First-principles data

When β-BeO is calculated with HSE06, the lattice constant a is 4.601 Å and the cell parameter along the c axis is 2.679 Å. As measured, it has a = 4.75, c = 2.74 Å (β, high-temperature phase, prepared at 2100 C, X-ray diffraction).
We ran r2SCAN on O substituting for Cl (O_{Cl}) in cubic Rb2AgCoCl6 (space group #225) (1/24 substitution) (remark: doubtful: the cells may be in different spin or electronic states, so their differences needn't come from the stated change) and found that its lattice constant a is 9.972 Å and its change in cell volume per atom is 2.238 %.